According to HSE06 on r2SCAN geometries, an O atom (bonded to 3 In and 1 Zn; 3.90 Å from the defect) at an O vacancy (charge +2; the missing O was bonded to 2 In, 1 Ga and 1 Zn; nearest metals Zn at 1.9 Å, Ga at 2.0 Å, In at 2.3 Å, In at 3.1 Å and In at 3.6 Å) in InGaZnO4 in a low-density amorphous state at 5.24 g/cm³ (remark: such values missed their lab check; a learned potential made the glass; includes a lasting rearrangement of the glass) has a ¹⁷O QCC (C_Q) of 2.49 MHz.

At the HSE06 on r2SCAN geometries level, an O atom (bonded to 1 In and 2 Zn; to 1 In and 3 Zn without the defect; 2.49 Å from the defect) at an O vacancy holding one H (charge +1; as H on metal; the missing O was bonded to 1 Ga and 3 Zn; nearest metals Ga at 1.7 Å, Zn at 1.9 Å, Zn at 2.5 Å, Zn at 2.6 Å and Zn at 3.2 Å) in amorphous In-Ga-Zn oxide (In:Ga:Zn = 1:1:4) (remark: such values missed their lab check; a learned potential made the glass; includes a lasting rearrangement of the glass) shows a ¹⁷O QCC (C_Q) of 5.01 MHz.

According to r2SCAN meta-GGA, an O atom (bonded to 3 Ga; 2.85 Å from the defect) at an O vacancy (charge +2; the missing O was bonded to 3 Ga; nearest metals Ga at 2.0 Å, Ga at 2.1 Å, Ga at 2.5 Å, In at 3.0 Å and Ga at 3.3 Å) in amorphous In-Ga oxide (In:Ga = 1:5) (remark: such values missed their lab check; a learned potential made the glass) has a ¹⁷O QCC (C_Q) of 5.71 MHz and an EFG asymmetry parameter η of 0.18.

At the LAK on r2SCAN geometries level, an O atom (bonded to 3 In; 3.02 Å from the defect) at interstitial H (charge -1; as H on metal; nearest metals Zn at 1.7 Å, In at 1.7 Å, Zn at 2.5 Å, In at 3.1 Å and In at 3.3 Å) in amorphous oxide with a metal composition of In:Ga:Zn = 5:1:3 (remark: such values missed their lab check; a learned potential made the glass; usually not the lowest form at this charge) shows a ¹⁷O QCC (C_Q) of 3.87 MHz.

According to r2SCAN meta-GGA, an O atom (bonded to 3 In and 1 Ga at 2.12 to 2.22 Å) in In-Ga-O in the amorphous phase (In:Ga at. ratio 1:1) (quenched, defect-free, sample ID 2) (remark: such values missed their lab check; a learned potential made the glass) has a ¹⁷O QCC (C_Q) of 3.07 MHz and an EFG asymmetry parameter η of 0.58.

At the LAK on r2SCAN geometries level, an O atom (bonded to 2 Ga and 2 Zn; to 2 Ga and 1 Zn without the defect; 2.99 Å from the defect) at an O vacancy (charge 0; the missing O was bonded to 3 Ga; nearest metals Ga at 1.6 Å, Ga at 1.8 Å, Ga at 2.4 Å, Zn at 2.7 Å and Ga at 3.5 Å) in amorphous oxide with a metal composition of In:Ga:Zn = 1:2:1 (remark: such values missed their lab check; a learned potential made the glass) shows a ¹⁷O QCC (C_Q) of -3.86 MHz.

At the r2SCAN with semicore states level, an O atom (bonded to 1 In and 3 Zn at 1.99 to 2.12 Å) in In-Zn-O in the amorphous phase (In:Zn at. ratio 1:5) (quenched, defect-free, sample ID 1) (remark: such values missed their lab check; a learned potential made the glass) shows a ¹⁷O QCC (C_Q) of -3.65 MHz.

According to r2SCAN meta-GGA, an O atom (bonded to 1 In, 1 Ga and 1 Zn; 2.75 Å from the defect) at interstitial H (charge +1; as a hydroxyl; nearest metals In at 2.7 Å, In at 2.8 Å, In at 2.9 Å, In at 2.9 Å and In at 3.0 Å) in amorphous oxide with a metal composition of In:Ga:Zn = 2:3:1 (remark: such values missed their lab check; a learned potential made the glass) has a ¹⁷O QCC (C_Q) of 5.34 MHz and an EFG asymmetry parameter η of 0.48.

At the r2SCAN meta-GGA level, an O atom (bonded to 2 In and 1 Zn; 3.82 Å from the defect) at interstitial H (charge -1; as a hydroxyl; nearest metals Zn at 2.3 Å, Ga at 2.3 Å, Zn at 2.6 Å, Zn at 2.7 Å and In at 2.7 Å) in amorphous oxide with a metal composition of In:Ga:Zn = 4:2:3 (remark: such values missed their lab check; a learned potential made the glass; metals trap two of the electrons, and in HSE06 such forms are almost never as stable as charge +1) shows a ¹⁷O QCC (C_Q) of 5.76 MHz and an EFG asymmetry parameter η of 0.33.

According to HSE06 on r2SCAN geometries, an O atom (bonded to 3 Ga at 1.79 to 1.93 Å) in a-Ga2O3 (quenched, defect-free, sample ID 2) (remark: such values missed their lab check; a learned potential made the glass) has a ¹⁷O QCC (C_Q) of 4.68 MHz.

According to r2SCAN meta-GGA, an O atom (bonded to 2 In, 1 Ga and 1 Zn at 1.87 to 2.43 Å) in amorphous In-Ga-Zn oxide (In:Ga:Zn = 10:1:1) (defect-free, quenched sample 4) (remark: such values missed their lab check; a learned potential made the glass) has a ¹⁷O QCC (C_Q) of 2.01 MHz and an EFG asymmetry parameter η of 0.63.

According to r2SCAN meta-GGA, an O atom (bonded to 1 Ga and 3 Zn at 1.84 to 2.21 Å) in Ga-Zn-O in the amorphous phase (Ga:Zn at. ratio 1:1) (quenched, defect-free, sample ID 1) (remark: such values missed their lab check; a learned potential made the glass) has a ¹⁷O QCC (C_Q) of -2.12 MHz and an EFG asymmetry parameter η of 0.37.

At the r2SCAN meta-GGA level, an O atom (bonded to 1 In, 1 Ga and 2 Zn; 3.58 Å from the defect) at interstitial H (charge +1; as a hydroxyl; nearest metals Zn at 2.3 Å, Zn at 2.5 Å, Zn at 2.5 Å, In at 2.6 Å and In at 2.7 Å) in amorphous oxide with a metal composition of In:Ga:Zn = 3:1:2 (remark: such values missed their lab check; a learned potential made the glass) shows a ¹⁷O QCC (C_Q) of -3.14 MHz and an EFG asymmetry parameter η of 0.20.

At the HSE06 on r2SCAN geometries level, an O atom (bonded to 1 Ga and 2 Zn at 1.81 to 2.06 Å) in amorphous Ga-Zn oxide (Ga:Zn = 2:1) (defect-free, quenched sample 2) (remark: such values missed their lab check; a learned potential made the glass) shows a ¹⁷O QCC (C_Q) of 5.27 MHz.

At the r2SCAN meta-GGA level, an O atom (bonded to 2 Ga and 1 Zn; to 1 In, 2 Ga and 1 Zn without the defect; 2.75 Å from the defect) at an O vacancy holding one H (charge +1; as H on metal; the missing O was bonded to 2 Ga and 1 Zn; nearest metals Ga at 1.9 Å, Zn at 1.9 Å, Ga at 2.4 Å, Ga at 2.4 Å and Ga at 3.4 Å) in amorphous In-Ga-Zn oxide (In:Ga:Zn = 2:1:1) (remark: such values missed their lab check; a learned potential made the glass) shows a ¹⁷O QCC (C_Q) of -3.36 MHz and an EFG asymmetry parameter η of 0.69.

At the HSE06 on r2SCAN geometries level, an O atom (neighbours In at 2.07 Å (which has 5 O), In at 2.07 Å (5 O), In at 2.12 Å (5 O); 2.74 Å from the defect) at an O vacancy (charge +2; the missing O was bonded to 1 In, 1 Ga and 1 Zn; nearest metals Zn at 2.4 Å, Ga at 2.7 Å, In at 2.8 Å, Zn at 3.2 Å and Zn at 3.3 Å) in amorphous oxide with a metal composition of In:Ga:Zn = 5:1:6 (remark: such values missed their lab check; a learned potential made the glass) shows a ¹⁷O QCC (C_Q) of 4.36 MHz and an EFG asymmetry parameter η of 0.38.